Compound  System  Functional  Remark  Result
ZnTe (F-43m) with N on 3.12% of the Te sites (5.6×10²⁰ cm⁻³)  periodic array of neutral dopants, at the undoped r2SCAN+rVV10 lattice, no spin-orbit coupling  LAK on r2SCAN geometries  the same calculation in HSE06 missed its lab check  absorption-edge blueshift of the pristine host in the rigid-band approximation (RBA) at equivalent hole doping 0.291 eV; optical effective mass of the undoped host at the same hole concentration in the rigid-band approximation 0.528 mₑ; unscreened Drude plasma frequency of the pure host with equivalent rigid-band hole doping 1.21 eV
gaseous PH2(hmds)  name: (bis(trimethylsilyl)amino)phosphine  ωB97X-D3(BJ)  -  P Hirshfeld charge 0.13 e; q_Hirshfeld of each terminal H on the central P -0.01 e; stockholder charge on the hexamethyldisilazide ligand -0.10 e
a free-standing (100) film of 6 cation layers cut from cubic (fluorite, Fm-3m) CeO2  with 1 × (O replaced by 2 F) on each face per 29 Å² cell  HSE06 on r2SCAN+rVV10 geometries  not checked against measurements; the k-mesh can miss a band edge  energy from the valence band maximum to the vacuum level (average of both surfaces) 8.68 eV; mean of the top- and bottom-surface EAs 5.13 eV; computed E_gap (counting any surface states) 3.54 eV
CO2 adsorbed on Al/Cu-terminated θ-CuAl2(101)  -  rev-vdW-DF2  -  shortest O-Al distance (adsorbate O, surface Al) 1.87 Å; shortest C-Al distance (adsorbate C, surface Al) 2.08 Å; longest O-C bond length in the adsorbate 1.31 Å